Relaxed structures from a DFT study of interstitial O near the interface of Al2O3 on As-terminated In0.5Ga0.5As(001)

They can include metastable forms and reference structures, such as a clean host or a free molecule. Learned potentials proposed many of the starting structures, and made any amorphous part.

A periodic cell (Al58As56Ga24H4In24O82), relaxed in r2SCAN:
248
Lattice="11.849 0 0 0 11.7451 0 -0.5169 -0.4714 31.2563" pbc="T T T"
As 7.977 2.056 0.234
As 4.159 4.722 0.239
As 0.918 0.711 0.263
As 0.642 6.519 0.297
As 8.143 7.713 0.263
As 10.634 4.848 0.36
H 5.245 5.767 0.447
As 9.613 9.692 0.632
As 3.628 9.525 0.746
In 5.95 8.764 1.537
In 11.791 2.788 1.552
Ga 8.546 0.018 1.722
In 5.742 2.984 1.653
Ga 2.637 11.57 1.73
Ga 2.539 5.748 1.789
In 11.733 8.581 1.799
Ga 9.042 5.944 1.874
As 4.136 1.38 3.046
As 10.071 1.435 3.104
As 7.391 4.455 3.1
As 4.085 7.289 3.06
As 7.29 10.234 3.245
As 1.4 4.174 3.269
As 1.342 10.151 3.304
As 10.166 7.335 3.498
Ga 8.684 2.88 4.582
In 5.707 5.824 4.604
In 11.571 -0.059 4.661
In 5.658 -0.04 4.657
Ga 2.845 2.813 4.66
Ga 2.787 8.696 4.668
In 11.719 5.69 4.772
Ga 8.692 8.804 4.765
As 1.422 1.368 6.101
As 7.319 1.417 6.082
As 4.169 4.315 6.118
As 7.277 7.29 6.123
As 4.114 10.198 6.138
As 10.018 4.28 6.156
As 1.452 7.235 6.165
As 10.044 10.246 6.211
Ga 2.752 -0.086 7.602
Ga 8.669 -0.026 7.607
In 11.682 2.839 7.598
In 5.761 2.866 7.613
Ga 2.803 5.775 7.604
Ga 8.658 5.809 7.582
In 11.671 8.721 7.61
In 5.723 8.758 7.637
As 4.128 1.393 9.057
As 10.066 1.39 9.063
As 1.417 4.341 9.062
As 7.319 4.363 9.082
As 4.141 7.239 9.071
As 10.029 7.269 9.054
As 1.405 10.203 9.082
As 7.33 10.242 9.082
Ga 2.783 2.875 10.529
Ga 8.723 2.889 10.494
In 11.615 5.785 10.526
Ga 2.763 8.701 10.518
In 11.652 -0.078 10.557
In 5.741 -0.038 10.564
In 5.705 5.799 10.595
Ga 8.691 8.764 10.551
As 1.381 1.455 11.982
As 7.349 1.486 11.977
As 10.078 4.274 12.007
As 1.357 7.264 11.976
As 7.324 7.284 12.01
As 4.177 10.128 11.952
As 10.072 10.217 12.045
As 4.129 4.293 12.062
Ga 2.807 -0.072 13.278
Ga 8.72 0.049 13.44
Ga 2.657 5.75 13.439
Ga 8.686 5.758 13.405
In -0.216 8.702 13.545
In -0.188 2.864 13.588
In 5.836 2.919 13.58
In 5.763 8.738 13.563
As 4.191 1.272 14.759
As 4.002 7.213 14.843
As 1.479 10.312 14.807
As 9.997 7.143 14.909
As 7.411 10.344 14.882
As 10.019 1.453 15.079
As 1.347 4.37 15.08
As 7.383 4.475 15.061
Ga 2.816 2.692 16.231
Ga 8.755 8.8 16.28
Ga 2.877 8.898 16.263
In 5.683 -0.115 16.431
In 5.517 5.817 16.449
In 11.532 -0.187 16.482
Ga 8.716 3.034 16.635
In 11.497 5.772 16.631
As 1.849 0.778 17.481
As 4.657 3.606 17.531
As 0.759 8.027 17.47
As 6.584 8.011 17.5
H 8.423 0.405 17.843
As 4.682 9.628 17.843
As 7.309 1.441 17.895
As 10.622 9.506 17.868
As 10.132 4.412 18.419
H 1.093 7.852 18.937
Al 3.088 3.962 19.225
O 1.49 4.788 19.356
O 9.667 -0.22 19.751
O 6.89 5.907 19.798
Al 1.629 0.923 19.93
Al 6.927 7.842 19.914
O 0.111 1.919 20.022
O 2.842 2.329 20.034
Al 8.649 5.697 19.977
Al 0.265 3.694 20.242
O 6.967 9.617 20.19
O 4.509 0.273 20.449
Al 7.418 1.797 20.428
O 8.792 7.483 20.373
Al 10.433 1.103 20.505
O 9.133 2.346 20.529
O 3.846 5.114 20.455
Al 8.377 10.681 20.493
O 5.919 2.773 20.705
Al 5.671 10.796 20.739
Al 4.354 1.906 20.827
Al 5.458 5.744 20.82
Al 2.104 5.724 20.88
O 7.161 0.14 21.009
O 1.216 -0.291 21.108
O 5.433 7.51 21.06
O 2.639 7.359 21.444
O 1.664 4.048 21.613
O 8.707 4.968 21.619
O 0.452 6.222 21.678
Al 9.854 8.219 21.662
O 11.104 3.683 21.819
O -0.267 8.773 21.835
O 9.193 9.869 21.84
Al 9.279 3.333 22.035
Al 4.103 8.254 22.047
O 4.756 9.955 22.068
O 10.521 0.774 22.287
Al 0.711 10.307 22.287
Al 5.994 3.346 22.441
O 6.172 5.134 22.376
O 7.648 2.523 22.477
O 4.165 2.743 22.477
Al 1.095 7.717 22.462
Al 0.304 4.848 22.782
Al 7.852 5.92 22.92
O 9.237 7.168 22.973
O 1.991 9.31 22.989
Al 2.553 3.456 23.075
Al 9.767 10.892 23.159
Al 11.309 1.955 23.378
O 1.207 2.323 23.523
O 5.838 0.751 23.642
Al 4.767 10.936 23.597
O -0.388 10.73 23.739
O 9.852 2.931 23.765
O 1.813 4.92 23.807
O 4.074 7.666 23.76
O 8.448 0.021 23.921
Al 7.44 1.479 23.926
O 3.517 0.439 24.168
O 7.055 7.127 24.193
O 1.142 7.364 24.241
O 6.061 3.105 24.269
O 8.193 4.874 24.385
O 11.274 5.166 24.372
O 6.133 10.05 24.412
Al 4.594 1.871 24.462
O 9.068 9.462 24.517
Al 8.789 7.743 24.6
Al 2.544 8.532 24.611
O 3.296 3.175 24.789
Al 5.384 7.166 24.812
Al 9.829 4.327 24.907
O 3.757 9.906 24.885
Al 7.738 10.481 24.965
Al 6.613 4.548 25.118
O -0.292 1.439 25.162
Al 1 5.791 25.195
Al 1.447 2.318 25.34
O 5.107 5.456 25.283
Al -0.184 -0.339 25.355
Al 2.995 -0.372 25.705
O 7.936 1.627 25.732
Al 3.602 4.585 25.864
O 9.538 6.981 25.945
O 1.302 10.704 25.928
Al 5.328 9.828 26.016
O 2.549 5.922 26.101
O 4.994 1.806 26.276
O 1.021 3.682 26.324
O 10.246 -0.136 26.442
O 2.422 1.22 26.351
Al 9.662 1.629 26.437
O 9.815 3.471 26.436
O 5.346 8.068 26.359
O 2.236 8.444 26.402
O 7.119 10.289 26.61
Al 6.609 2.214 26.743
O 6.776 3.99 26.749
O 4.367 11.024 26.94
O 0.332 6.551 27.183
Al 10.612 7.483 27.194
O 11.161 9.167 27.298
Al 1.13 9.529 27.388
Al 3.552 1.968 27.534
O 3.613 3.781 27.481
Al 2.201 6.99 27.517
Al 10.61 10.75 27.973
Al 1.114 3.574 28.074
Al 5.247 7.573 28.091
O 9.465 1.845 28.27
Al 9.699 3.646 28.251
Al 7.653 10.018 28.283
O 6.963 1.974 28.421
Al 6.757 4.727 28.351
O 3.857 6.509 28.357
O 6.589 6.464 28.417
O 8.225 8.435 28.437
O 0.451 11.079 28.397
O 1.869 2.057 28.669
O 11.343 4.089 28.661
O 1.778 8.413 28.742
Al 4.752 11.163 28.691
O 8.456 4.809 28.761
O 1.771 5.123 28.791
O 10.228 6.739 28.777
O 9.064 11.048 28.762
O 4.475 1.276 28.922
O 4.722 9.1 28.86
Al 3.632 4.83 28.997
Al -0.039 5.807 28.997
Al 8.391 6.798 29.034
O 6.536 11.159 29.053
Al 8.106 0.799 29.17
O 5.454 4.01 29.28
O 2.977 10.979 29.267
Al 1.551 0.397 29.375
Al 3.08 9.213 29.63
Al 5.722 2.268 29.686
H 9.461 9.428 30.447

A periodic cell (Al58As56Ga24H4In24O82, charge +1, net moment 1 μB), relaxed in r2SCAN:
248
Lattice="11.849 0 0 0 11.7451 0 -0.5169 -0.4714 31.2563" pbc="T T T"
As 7.934 2.073 0.216
As 4.143 4.701 0.195
As 0.938 0.763 0.256
As 0.668 6.53 0.337
As 8.159 7.729 0.264
As 10.657 4.861 0.354
H 5.228 5.755 0.363
As 9.613 9.718 0.618
As 4.034 9.982 0.659
In 11.809 2.819 1.555
Ga 8.547 0.036 1.726
In 5.762 3.005 1.665
In 6 8.648 1.696
Ga 2.572 5.729 1.802
In 11.721 8.607 1.807
Ga 2.642 11.699 1.753
Ga 9.068 5.959 1.869
As 4.173 1.429 3.088
As 10.098 1.44 3.087
As 7.424 4.47 3.1
As 4.124 7.257 3.087
As 1.427 4.18 3.288
As 1.424 10.143 3.25
As 7.341 10.242 3.274
As 10.192 7.342 3.503
In 11.631 -0.061 4.627
Ga 8.724 2.888 4.579
In 5.748 5.819 4.63
In 5.7 -0.026 4.676
Ga 2.882 2.84 4.699
Ga 2.839 8.713 4.675
In 11.754 5.709 4.786
Ga 8.739 8.819 4.795
As 1.457 1.365 6.1
As 7.367 1.43 6.088
As 4.215 4.325 6.149
As 7.321 7.301 6.137
As 4.16 10.206 6.146
As 10.058 4.287 6.156
As 1.499 7.25 6.164
As 10.116 10.259 6.21
Ga 2.79 -0.083 7.611
Ga 8.723 -0.017 7.607
In 11.721 2.843 7.598
In 5.806 2.863 7.632
Ga 2.839 5.787 7.617
Ga 8.702 5.815 7.587
In -0.125 8.728 7.627
In 5.767 8.764 7.653
As 4.173 1.388 9.07
As 10.113 1.399 9.069
As 1.443 4.351 9.071
As 7.37 4.365 9.091
As 4.178 7.248 9.081
As 10.075 7.274 9.064
As 1.456 10.205 9.098
As 7.381 10.254 9.086
Ga 2.818 2.88 10.522
Ga 8.774 2.895 10.505
Ga 2.81 8.698 10.537
In -0.156 -0.074 10.556
In 5.774 -0.057 10.582
In 5.749 5.8 10.587
In 11.656 5.798 10.552
Ga 8.743 8.775 10.558
As 1.427 1.45 11.982
As 7.402 1.476 11.973
As 10.107 4.291 12.041
As 1.385 7.29 12.01
As 7.354 7.296 12.005
As 4.215 10.116 11.986
As 4.158 4.31 12.054
As 10.128 10.222 12.06
Ga 2.823 -0.093 13.288
Ga 8.769 0.044 13.442
Ga 2.698 5.772 13.447
Ga 8.702 5.795 13.421
In 5.874 2.926 13.527
In -0.128 2.866 13.578
In 5.792 8.702 13.59
In -0.136 8.757 13.593
As 4.279 1.235 14.722
As 4.041 7.188 14.921
As 10.04 7.177 14.917
As 7.476 10.302 14.877
As 1.505 10.386 14.916
As 10.076 1.457 15.071
As 1.439 4.343 15.079
As 7.336 4.51 15.054
Ga 3.049 2.725 16.159
Ga 8.834 8.826 16.334
Ga 2.884 8.876 16.31
In 5.734 -0.175 16.377
In -0.246 -0.132 16.539
Ga 8.706 3.042 16.496
In 5.52 5.777 16.591
In 11.556 5.771 16.564
As 0.793 8.007 17.513
As 6.624 8.008 17.54
H 8.475 0.407 17.725
As 1.689 1.327 17.745
As 7.346 1.424 17.753
As 4.57 3.607 17.803
As 4.736 9.635 17.881
As 10.698 9.533 17.951
As 9.992 4.447 18.259
O 1.272 3.032 18.411
H 1.133 7.789 18.971
Al 2.7 3.92 19.279
Al -0.013 3.537 19.714
O 6.836 5.87 19.83
O 9.477 11.377 19.764
O 1.309 4.85 19.88
Al 8.602 5.672 19.957
Al 6.862 7.791 19.958
O -0.044 1.711 20.094
Al 1.596 0.955 20.235
Al 7.404 1.701 20.197
O 4.368 0.358 20.287
O 6.829 9.548 20.261
O 8.745 7.445 20.395
Al 10.313 0.903 20.523
O 9.093 2.222 20.499
O 3.763 5.08 20.575
Al 8.203 10.597 20.593
Al 5.477 10.787 20.573
Al 4.429 1.99 20.723
O 2.651 2.471 20.708
O 6.045 2.776 20.674
O 6.988 0.126 20.914
Al 5.403 5.676 20.867
Al 2.123 5.818 21.123
O 5.383 7.448 21.109
O 1.264 -0.289 21.358
O 11.151 3.737 21.509
O 2.563 7.493 21.504
O 8.73 4.899 21.572
O 0.28 6.378 21.724
Al 9.818 8.183 21.675
Al 9.342 3.261 21.942
O -0.358 8.859 21.929
O 9.057 9.793 21.92
O 4.63 10.001 22.006
Al 4.091 8.261 22.055
O 10.486 0.588 22.293
Al 6.15 3.279 22.442
O 6.223 5.077 22.396
O 4.389 2.605 22.489
Al 0.998 7.769 22.538
Al 0.635 10.318 22.457
O 7.761 2.486 22.594
O 1.932 4.721 22.561
Al 0.117 4.892 22.589
Al 2.671 3.149 22.664
Al 7.903 5.825 22.898
O 9.234 7.1 22.986
O 1.859 9.301 23.175
Al 9.721 10.761 23.248
Al 11.393 1.763 23.299
O 1.231 2.327 23.278
O 10.064 2.904 23.615
Al 4.745 10.916 23.576
O 5.861 0.679 23.747
O 4.071 7.663 23.764
O 11.389 10.674 23.892
O 8.433 -0.05 23.992
Al 7.45 1.42 23.978
O 3.501 0.452 24.12
O 1.186 7.188 24.239
O 6.1 3.093 24.299
O 11.403 5.055 24.31
O 7.066 6.97 24.261
Al 4.604 1.889 24.402
O 8.297 4.776 24.353
O 6.084 9.924 24.355
O 3.199 3.248 24.599
Al 8.776 7.647 24.622
Al 2.544 8.467 24.648
O 9.017 9.372 24.559
Al 9.923 4.188 24.846
Al 5.376 7.131 24.805
O 3.725 9.907 24.888
Al 7.663 10.387 24.939
O -0.063 1.388 25.021
Al 6.663 4.584 25.075
Al 1.516 2.373 25.161
O 5.099 5.422 25.268
Al -0.131 -0.302 25.432
Al 0.814 5.842 25.403
Al 2.986 -0.342 25.678
O 7.892 1.61 25.777
Al 3.599 4.554 25.791
O 9.568 6.909 25.948
O 2.512 5.87 25.997
Al 5.275 9.804 25.989
O 1.333 10.71 26.015
O 4.919 1.908 26.241
O 0.999 3.743 26.176
O 2.419 1.281 26.261
O 5.315 8.044 26.338
O 9.855 3.387 26.416
O 2.215 8.396 26.422
O 10.31 -0.014 26.501
Al 9.512 1.607 26.581
O 7.055 10.248 26.584
Al 6.542 2.275 26.712
O 6.813 4.038 26.725
O 4.378 11.071 26.895
O 0.286 6.552 27.048
Al 10.576 7.499 27.211
O 11.141 9.181 27.288
O 3.507 3.787 27.438
Al 1.123 9.515 27.414
Al 3.496 1.974 27.502
Al 2.187 6.92 27.512
Al 1.121 3.614 27.944
Al 10.588 10.756 27.995
Al 5.225 7.569 28.063
Al 7.633 10.001 28.245
Al 9.693 3.665 28.259
Al 6.758 4.77 28.324
O 3.856 6.483 28.299
O 9.367 1.892 28.359
O 6.875 1.964 28.386
O 6.59 6.506 28.428
O 8.306 8.44 28.374
O 0.412 11.058 28.446
O 1.814 2.075 28.586
O 11.355 4.094 28.605
Al 4.723 11.184 28.649
O 8.461 4.851 28.742
O 1.735 5.211 28.693
O 9.011 11.075 28.713
O 10.269 6.748 28.804
O 1.753 8.366 28.763
O 4.687 9.097 28.808
O 4.415 1.29 28.903
Al 3.633 4.822 28.96
Al 8.404 6.82 29.048
O 6.507 11.144 29.027
Al -0.062 5.773 29.111
Al 7.992 0.783 29.182
O 5.42 4.036 29.201
O 2.93 10.977 29.171
Al 1.521 0.424 29.347
Al 3.057 9.226 29.59
Al 5.661 2.295 29.666
H 9.475 9.438 30.432

A periodic cell (Al58As56Ga24H4In24O82, charge -1, net moment 1 μB), relaxed in r2SCAN:
248
Lattice="11.849 0 0 0 11.7451 0 -0.5169 -0.4714 31.2563" pbc="T T T"
As 7.977 2.086 0.194
As 4.163 4.73 0.229
As 0.884 0.694 0.253
As 8.098 7.783 0.278
As 10.62 4.836 0.393
H 5.259 5.761 0.449
As 0.643 6.507 0.363
As 9.613 9.727 0.63
As 3.446 9.341 0.679
In 11.785 2.763 1.549
In 5.736 2.937 1.642
In 5.779 8.732 1.577
Ga 2.622 11.459 1.631
Ga 8.525 0.018 1.719
Ga 2.57 5.749 1.834
In 11.728 8.571 1.815
Ga 9.019 5.936 1.868
As 4.11 1.308 2.996
As 10.074 1.388 3.106
As 7.385 4.405 3.104
As 4.163 7.175 3.172
As 7.257 10.189 3.206
As 1.414 4.129 3.267
As 1.369 10.103 3.31
As 10.145 7.316 3.495
Ga 2.845 2.732 4.639
Ga 8.684 2.825 4.568
In 11.57 11.608 4.649
In 5.648 11.665 4.628
In 11.71 5.646 4.743
In 5.701 5.701 4.666
Ga 2.802 8.622 4.665
Ga 8.651 8.755 4.752
As 1.423 1.284 6.093
As 7.323 1.349 6.076
As 10.028 4.222 6.142
As 7.285 7.211 6.135
As 4.128 10.135 6.128
As 4.169 4.184 6.152
As 1.454 7.161 6.16
As 10.037 10.171 6.2
Ga 8.669 -0.104 7.592
In 5.762 2.754 7.633
In 11.68 2.76 7.569
Ga 2.798 5.676 7.584
Ga 8.672 5.738 7.574
In 11.668 8.639 7.596
In 5.721 8.679 7.623
Ga 2.757 11.571 7.589
As 4.141 1.271 9.074
As 10.072 1.308 9.05
As 1.421 4.235 9.052
As 7.334 4.273 9.075
As 4.142 7.145 9.052
As 10.047 7.179 9.062
As 1.415 10.107 9.076
As 7.34 10.152 9.072
Ga 2.783 2.761 10.507
Ga 8.724 2.792 10.485
In 11.636 5.679 10.51
Ga 2.776 8.592 10.507
Ga 8.7 8.675 10.536
In 11.663 11.583 10.532
In 5.711 5.703 10.566
In 5.749 11.578 10.573
As 1.401 1.341 11.983
As 7.359 1.376 11.977
As 4.141 4.179 12.033
As 10.094 4.169 12
As 1.378 7.144 11.97
As 7.322 7.189 11.995
As 4.192 10.004 11.965
As 10.087 10.127 12.022
Ga 2.818 11.542 13.28
Ga 8.742 -0.058 13.428
Ga 2.69 5.627 13.42
Ga 8.696 5.665 13.364
In -0.177 8.613 13.49
In -0.174 2.75 13.573
In 5.801 2.78 13.556
In 5.765 8.606 13.58
As 4.178 1.147 14.801
As 10 7.077 14.846
As 1.474 10.191 14.795
As 4.041 7.027 14.883
As 7.43 10.235 14.866
As 7.397 4.334 15.011
As 10.075 1.312 15.082
As 1.379 4.247 15.07
Ga 2.9 8.768 16.219
Ga 2.738 2.502 16.263
Ga 8.806 8.724 16.264
In 5.723 -0.238 16.437
Ga 8.708 2.866 16.534
In 5.661 5.69 16.478
In 11.533 5.742 16.51
In -0.194 11.437 16.473
As 0.783 7.94 17.467
As 6.641 7.918 17.503
As 4.517 3.539 17.607
As 1.807 0.783 17.718
As 4.693 9.478 17.797
H 8.415 0.31 17.892
As 7.335 1.373 17.911
As 10.65 9.418 17.87
As 10.043 4.488 18.298
H 1.097 7.689 18.926
Al 3.062 4.011 19.396
O 9.677 -0.269 19.72
Al 4.728 1.926 19.655
O 4.791 0.242 19.818
O 1.458 4.659 19.779
O 0.105 1.972 19.854
O 6.919 5.93 19.857
Al 6.949 7.853 19.938
Al -0.089 3.752 19.966
Al 8.683 5.728 19.998
O 3.043 2.36 20.088
O 6.981 9.633 20.15
Al 10.518 1.053 20.384
O 3.878 5.255 20.417
O 8.795 7.512 20.433
O 9.244 2.341 20.502
Al 8.391 10.663 20.49
Al 1.642 1.194 20.554
Al 7.531 1.811 20.583
O 6 2.755 20.643
Al 5.72 10.851 20.666
Al 5.488 5.788 20.884
O 1.019 11.349 20.97
O 7.217 0.134 21.065
Al 2.186 5.817 21.086
O 5.47 7.563 21.125
O 2.617 7.526 21.413
O 8.834 4.903 21.579
O 11.285 3.739 21.726
O 0.454 6.232 21.77
Al 9.777 8.26 21.787
O -0.338 8.748 21.836
O 9.169 9.944 21.91
Al 4.1 8.367 22.022
O 4.698 10.125 21.986
Al 9.442 3.269 22.062
O 10.619 0.88 22.183
O 1.548 1.919 22.169
Al 0.606 10.294 22.251
O 7.723 2.472 22.447
Al 5.975 3.27 22.424
O 6.253 5.082 22.364
Al 1.054 7.767 22.446
O 2.261 4.789 22.5
O 4.319 2.749 22.727
Al 0.416 4.849 22.916
Al 7.941 5.761 22.883
Al 2.601 3.146 22.975
O 9.065 7.171 23.03
O 1.912 9.382 23.005
Al 9.819 11.204 22.991
Al -0.072 2.092 23.095
Al 4.771 11.027 23.597
O 10.103 2.904 23.732
O 4.051 7.746 23.727
O 11.336 10.654 23.692
O 5.898 0.764 23.75
O 0.9 3.412 23.91
O 8.486 0.023 23.964
Al 7.473 1.531 23.999
O 3.54 0.524 24.201
O 1.153 7.383 24.206
O 6.232 3.159 24.326
O 8.351 4.775 24.325
O 6.098 9.994 24.32
Al 4.623 1.977 24.438
O 11.305 5.373 24.445
O 6.963 6.749 24.464
O 0.428 1.212 24.6
Al 2.518 8.631 24.593
O 8.923 9.251 24.733
O 3.129 3.191 24.832
Al 5.247 7.128 24.846
Al 8.688 7.565 24.756
Al 9.972 4.269 24.9
O 3.741 9.974 24.87
Al 7.708 10.41 24.875
Al 6.649 4.781 25.041
Al -0.045 -0.309 25.201
O 4.933 5.428 25.275
Al 1.459 2.433 25.424
Al 0.611 6.266 25.491
Al 3.002 -0.285 25.724
O 7.937 1.678 25.788
Al 3.471 4.597 25.88
O 1.349 10.644 25.889
Al 5.31 9.857 25.964
O 2.249 5.804 26.052
O 9.55 6.884 26.075
O 4.963 1.964 26.273
O 5.279 8.099 26.338
O 10.526 0.237 26.375
O 2.216 8.368 26.364
O 2.424 1.237 26.466
O 9.822 3.515 26.487
O 7.065 10.303 26.537
Al 9.544 1.74 26.589
O 0.776 3.449 26.598
Al 6.58 2.421 26.671
O 6.803 4.199 26.701
O 4.4 11.067 26.92
O 0.197 6.739 27.23
O 11.123 9.324 27.264
Al 10.267 7.756 27.406
Al 1.127 9.529 27.355
O 3.529 3.834 27.512
Al 3.55 2.023 27.578
Al 2.157 6.959 27.557
Al 10.724 10.97 27.881
Al 5.19 7.642 28.071
Al 7.756 10.04 28.135
O 8.521 8.459 28.219
O 6.949 2.067 28.347
Al 1.062 3.583 28.262
Al 9.688 3.752 28.327
Al 6.751 4.889 28.313
O 3.85 6.514 28.26
O 9.431 1.952 28.382
O 6.597 6.639 28.449
O 0.551 11.14 28.379
O 9.102 11.16 28.549
O 1.802 8.468 28.708
Al 4.803 11.208 28.664
O 11.305 4.199 28.81
O 8.435 4.933 28.788
O 1.732 5.265 28.781
O 4.534 1.324 28.918
O 1.928 2.131 28.854
O 4.729 9.157 28.853
Al 3.628 4.874 29.004
O 10.227 6.845 28.961
O 6.624 11.154 28.983
Al 8.035 0.826 29.123
Al -0.075 5.92 29.062
Al 8.39 6.872 29.143
O 5.46 4.119 29.226
O 3.048 11.055 29.292
Al 1.609 0.437 29.42
Al 5.75 2.373 29.646
Al 3.083 9.294 29.637
H 9.466 9.49 30.444

A periodic cell (Al58As56Ga24H4In24O82, charge -2), relaxed in r2SCAN:
248
Lattice="11.849 0 0 0 11.7451 0 -0.5169 -0.4714 31.2563" pbc="T T T"
As 0.889 0.694 0.245
As 7.973 2.09 0.173
As 4.158 4.725 0.211
As 0.642 6.501 0.349
As 8.101 7.781 0.269
As 10.622 4.826 0.379
H 5.252 5.758 0.432
As 9.615 9.725 0.622
As 3.448 9.337 0.667
In 11.786 2.757 1.547
In 5.736 2.934 1.63
In 5.779 8.726 1.574
Ga 2.624 11.453 1.626
Ga 8.525 0.017 1.709
Ga 2.57 5.741 1.825
In 11.728 8.562 1.811
Ga 9.021 5.927 1.857
As 4.116 1.3 2.989
As 10.076 1.38 3.103
As 7.387 4.398 3.096
As 4.165 7.165 3.166
As 7.262 10.183 3.2
As 1.419 4.122 3.264
As 1.371 10.095 3.304
As 10.147 7.304 3.488
Ga 2.85 2.72 4.639
Ga 8.686 2.817 4.568
In 5.653 11.658 4.629
In 11.714 5.637 4.746
In 5.706 5.693 4.668
Ga 2.805 8.613 4.665
In 11.575 11.598 4.652
Ga 8.655 8.744 4.753
As 1.433 1.269 6.095
As 7.328 1.34 6.076
As 10.033 4.21 6.141
As 7.292 7.2 6.137
As 4.134 10.124 6.126
As 4.178 4.17 6.151
As 1.46 7.152 6.16
As 10.044 10.156 6.201
In 5.77 2.742 7.646
In 11.687 2.745 7.575
Ga 2.804 5.661 7.587
Ga 8.68 5.723 7.586
In 11.675 8.626 7.61
In 5.726 8.669 7.63
Ga 2.768 11.555 7.604
Ga 8.676 11.629 7.597
As 1.429 4.219 9.05
As 4.156 1.254 9.086
As 10.081 1.293 9.052
As 7.345 4.258 9.087
As 4.15 7.128 9.051
As 10.056 7.161 9.073
As 1.426 10.089 9.088
As 7.346 10.141 9.072
Ga 2.791 2.747 10.52
Ga 8.739 2.774 10.507
In 11.649 5.656 10.529
Ga 2.785 8.563 10.527
Ga 8.705 8.665 10.547
In 11.673 11.572 10.546
In 5.718 5.695 10.58
In 5.773 11.567 10.601
As 1.407 1.333 11.991
As 7.392 1.357 12.007
As 10.114 4.143 12.021
As 4.148 4.17 12.037
As 1.394 7.104 11.989
As 7.332 7.177 12.003
As 4.205 9.984 11.967
As 10.092 10.115 12.024
Ga 2.824 11.519 13.287
Ga 8.709 5.648 13.377
Ga 8.788 -0.067 13.485
Ga 2.692 5.578 13.476
In -0.168 8.597 13.483
In -0.153 2.732 13.623
In 5.806 2.77 13.563
In 5.774 8.593 13.602
As 4.179 1.146 14.785
As 10.011 7.069 14.846
As 1.441 10.192 14.776
As 4.04 7.024 14.899
As 7.445 10.223 14.885
As 7.407 4.319 15.014
As 10.15 1.271 15.165
As 1.426 4.161 15.151
Ga 2.883 8.804 16.208
Ga 8.822 8.713 16.288
In 5.707 -0.228 16.424
Ga 2.752 2.303 16.43
Ga 8.734 2.855 16.539
In 5.672 5.688 16.488
In 11.561 5.721 16.486
In -0.025 11.451 16.635
As 0.794 7.922 17.458
As 6.63 7.931 17.498
As 4.537 3.535 17.607
As 4.652 9.527 17.787
H 8.421 0.291 17.865
As 2.106 0.468 17.911
As 7.343 1.357 17.899
As 10.667 9.393 17.887
As 10.03 4.511 18.275
H 1.131 7.647 18.909
Al 3.057 4.053 19.363
O 9.665 -0.284 19.712
Al 4.719 1.98 19.685
O 1.444 4.698 19.746
O 0.057 2.014 19.81
O 4.798 0.298 19.867
Al -0.102 3.773 19.937
O 6.91 5.931 19.852
Al 6.939 7.857 19.923
Al 8.672 5.727 19.974
O 3.063 2.456 20.13
O 6.964 9.639 20.145
Al 10.554 1.015 20.374
Al 1.608 1.178 20.389
O 3.87 5.303 20.387
O 8.777 7.511 20.433
Al 7.541 1.803 20.545
O 9.248 2.319 20.482
Al 8.379 10.661 20.482
O 6.035 2.785 20.636
Al 5.717 10.869 20.664
Al 5.483 5.794 20.875
O 0.795 11.396 20.931
O 7.22 0.137 21.072
Al 2.18 5.835 21.064
O 5.471 7.568 21.127
O 2.607 7.546 21.412
O 8.839 4.887 21.552
O 11.285 3.749 21.706
O 0.458 6.239 21.768
Al 9.749 8.261 21.781
O 11.479 8.737 21.832
O 9.143 9.945 21.915
Al 9.454 3.24 22.037
Al 4.102 8.373 22.008
O 4.688 10.133 21.979
O 1.539 1.878 22.083
O 10.563 0.911 22.191
Al 0.541 10.303 22.222
Al 5.997 3.273 22.413
O 6.255 5.091 22.363
Al 1.039 7.782 22.433
O 7.731 2.471 22.454
O 2.266 4.773 22.456
O 4.338 2.744 22.707
Al 7.955 5.741 22.846
Al 2.602 3.107 22.875
Al 0.424 4.836 22.885
Al -0.056 2.075 23.043
O 9.04 7.169 23.026
O 1.869 9.419 22.984
Al 9.787 11.226 22.974
Al 4.76 11.04 23.583
O 10.113 2.916 23.723
O 4.032 7.766 23.719
O 11.292 10.656 23.681
O 5.893 0.768 23.758
O 0.917 3.388 23.854
O 8.466 0.012 23.976
Al 7.47 1.529 23.991
O 3.531 0.539 24.184
O 1.14 7.412 24.197
O 6.229 3.172 24.327
O 8.352 4.793 24.312
O 6.077 9.992 24.31
Al 4.616 1.994 24.421
O 11.324 5.366 24.426
O 6.941 6.75 24.496
O 0.439 1.204 24.563
Al 2.494 8.66 24.571
O 3.129 3.194 24.8
Al 5.221 7.139 24.842
Al 8.662 7.54 24.758
O 8.893 9.226 24.76
Al 9.975 4.277 24.876
O 3.722 9.992 24.854
Al 7.688 10.397 24.869
Al 6.64 4.811 25.02
Al -0.06 -0.302 25.173
O 4.911 5.437 25.26
Al 1.464 2.439 25.377
Al 0.607 6.278 25.469
Al 2.985 -0.27 25.703
O 7.934 1.693 25.777
Al 3.453 4.598 25.848
O 1.332 10.653 25.872
O 2.243 5.818 26.035
Al 5.287 9.867 25.952
O 9.551 6.868 26.068
O 4.956 1.974 26.263
O 5.25 8.112 26.333
O 2.208 8.384 26.349
O 10.525 0.254 26.358
O 2.413 1.248 26.448
O 9.818 3.531 26.469
O 7.038 10.31 26.531
Al 9.543 1.757 26.566
Al 6.574 2.447 26.641
O 0.777 3.455 26.556
O 6.796 4.224 26.683
O 4.377 11.076 26.909
O 0.194 6.751 27.214
O 11.114 9.333 27.251
Al 1.118 9.54 27.339
Al 10.265 7.76 27.387
O 3.514 3.844 27.49
Al 2.151 6.973 27.536
Al 3.546 2.033 27.552
Al 10.715 10.982 27.858
Al 5.178 7.655 28.063
Al 7.745 10.05 28.12
Al 1.056 3.59 28.223
O 8.513 8.47 28.207
O 6.938 2.085 28.322
Al 9.678 3.766 28.302
Al 6.742 4.905 28.295
O 3.838 6.527 28.254
O 9.422 1.965 28.362
O 6.587 6.654 28.441
O 0.54 11.15 28.367
O 9.092 11.172 28.526
Al 4.792 11.221 28.65
O 1.794 8.481 28.695
O 1.912 2.141 28.834
O 11.3 4.207 28.78
O 8.426 4.946 28.774
O 1.723 5.271 28.761
O 4.721 9.171 28.847
O 4.522 1.337 28.902
O 10.225 6.854 28.947
Al 3.616 4.881 28.982
Al -0.078 5.926 29.042
O 6.615 11.169 28.969
Al 8.025 0.842 29.094
Al 8.386 6.883 29.128
O 5.449 4.132 29.206
O 3.039 11.067 29.286
Al 1.6 0.449 29.404
Al 5.742 2.386 29.623
Al 3.074 9.305 29.627
H 9.471 9.486 30.436
